First-principles data

compound & symmetry & system & theory & result \\
\hline
Na2MgZnAs2 & P-4m2 & +2% biaxial strain in the (001) plane & PBEsol & total energy per atom referenced to zero strain 3.700 meV atom⁻¹; avg. in-plane stress (+ = tension) 1.575 GPa \\
Cu2In2Se3S & C2 & +1.6% uniaxial strain along [010] & WC & total energy per atom referenced to zero strain 0.623 meV atom⁻¹; σ (uniaxial, tension positive) 0.545 GPa \\